r2SCAN+U+rVV10 gives CsMn2SbCl8 (space group R32) an electron mass (in the ab plane) of 6.2 m_e and an electron mass (along c) of 20 m_e.
r2SCAN+rVV10 predicts that UHBrCl (space group R3m) has an energy of formation of -1.5 eV per atom.
r²SCAN gives Na3LiWO5 (space group P-1) a mean electron mass of 5.70 electron masses.
r2SCAN+rVV10 gives Ca4Pt (space group Cmce) a width of hyperbolic range of 0.00 eV and a mean interband ε2 from 800 to 2500 nm of 37.